Formula & Space group & Case & Method & Remark & Formation energy E_f [eV] \\
\hline
ordered Si0.5Ge0.25Sn0.25 & P-3m1, #164 & neutral Si vacancy defect (next to 3 Ge and 1 Si), 32-site supercell, all Δμ = 0 relative to the elemental phases & PET-OMat-S (machine-learned potential) & - & 2.4 \\
RhPd14Ag & Amm2, #38 & neutral Ag antisite on the Pd site (site 3 of 7), 48-site supercell, all Δμ = 0 relative to the elemental phases & optPBE-vdW & doubtful: it includes the strain energy of another functional's geometry & 0.0 \\
MgY3C & Pm-3m, #221 & neutral Mg vacancy defect, 40-site supercell, all Δμ = 0 relative to the elemental phases & HSE06 & doubtful: it includes the strain energy of another functional's geometry & 1.5 \\
MgAu8Al2 & P-1, #2 & neutral Al vacancy defect, 33-site supercell, all Δμ = 0 relative to the elemental phases & SevenNet-l3i5 (machine-learned potential) & - & 1.5 \\
PdCuSn4 & Fmmm, #69 & neutral Pd antisite on the Cu site, 24-site supercell, all Δμ = 0 relative to the elemental phases & optB88-vdW & doubtful: it includes the strain energy of another functional's geometry & -1.1 \\
Fe3PtPd2 & Pmmm, #47 & neutral Fe antisite on the Pt site, 36-site supercell, all Δμ = 0 relative to the elemental phases & r2SCAN & - & 1.0 \\
ordered Hf0.5Ti0.5NiGe2 & P4mm, #99 & neutral Ni antisite on the Hf site, 32-site supercell, all Δμ = 0 relative to the elemental phases & r2SCAN & - & 2.7 \\
La2AuAl7 & P4mm, #99 & neutral Au vacancy defect, 40-site supercell, all Δμ = 0 relative to the elemental phases & optB88-vdW & doubtful: it includes the strain energy of another functional's geometry & 2.0 \\
ordered Sn0.1875Ge0.4375Si0.375 & Cm, #8 & neutral Si antisite on the Ge site (site 1 of 7), 48-site supercell, all Δμ = 0 relative to the elemental phases & AM05 & doubtful: it includes the strain energy of another functional's geometry & 0.1 \\
WZn6 & Fm-3m, #225 & neutral Zn antisite on the W site, supercell size: 28 atoms, chemical potential limit: Zn-rich & r2SCAN & - & 1.4 \\
CsScCdBr6 & P312, #149 & neutral Br vacancy defect, 27-site supercell, all Δμ = 0 relative to the elemental phases & SCAN+rVV10 & doubtful: it includes the strain energy of another functional's geometry & 3.7 \\
Mg4Pd3 & R-3, #148 & neutral Mg vacancy defect (next to 7 Mg and 7 Pd), supercell size: 28 atoms, chemical potential limit: Mg-rich & PET-MAD-S 1.6 (machine-learned potential) & doubtful: a label or description may not fit the structure that was computed & 0.1 \\
Zr2MoSi6 & C222 & neutral Mo-on-Si antisite (next to 1 Mo, 5 Si and 4 Zr), 36-atom cell, from the pure elements & HSE06 & doubtful: it includes the strain energy of another functional's geometry & 2.6 \\
La2PtZn3Ga4 & P-4m2, #115 & neutral Pt vacancy defect, 40-site supercell, all Δμ = 0 relative to the elemental phases & HSE06 & doubtful: it includes the strain energy of another functional's geometry & 2.5 \\
ordered ScTe0.5S0.5 & R3m, #160 & neutral Te vacancy defect, 28-site supercell, all Δμ = 0 relative to the elemental phases & PBEsol & - & 3.4 \\
Ca4Cu3Al & Pmm2 & neutral Ca vacancy (next to 7 Cu), 32-atom cell, from the pure elements & HSE06 & doubtful: it includes the strain energy of another functional's geometry & 1.7 \\
Sc4Au2AgGa & R-3m, #166 & neutral Ag vacancy defect, 32-site supercell, all Δμ = 0 relative to the elemental phases & r2SCAN & - & 1.0 \\
ordered La2AsTe0.5S0.5 & Imma, #74 & neutral Te vacancy defect, 32-site supercell, all Δμ = 0 relative to the elemental phases & SevenNet-0 (machine-learned potential) & - & 3.6 \\
Al2Te3 & I4_1md, #109 & neutral Te vacancy defect (2-fold site), supercell size: 40 atoms, chemical potential limit: Te-rich & PBEsol & - & 2.2 \\
CaCuZnAl & R3m, #160 & neutral Ca antisite on the Al site, 32-site supercell, all Δμ = 0 relative to the elemental phases & PET-OMat-S (machine-learned potential) & - & 1.6 \\
HfPd3Ga2 & P-3m1, #164 & neutral Pd vacancy defect (next to 7 Ga, 1 Hf and 6 Pd), 36-site supercell, all Δμ = 0 relative to the elemental phases & PET-OMAD-S (machine-learned potential) & - & 1.5 \\
ordered ZnS0.5Se0.25Te0.25 & P-4m2, #115 & neutral S vacancy defect, 32-site supercell, all Δμ = 0 relative to the elemental phases & PET-MAD-S 1.6 (machine-learned potential) & - & 4.0 \\
ordered Hf0.25Zr0.5Ti0.25S2 & Cm, #8 & neutral Hf antisite on the Zr site (site 2 of 2), 24-site supercell, all Δμ = 0 relative to the elemental phases & r²SCAN+D3(BJ) & - & -0.1 \\
AgVF6 & R-3, #148 & neutral vanadium vacancy defect, 32-site supercell, all Δμ = 0 relative to the elemental phases & r2SCAN & - & 16.1 \\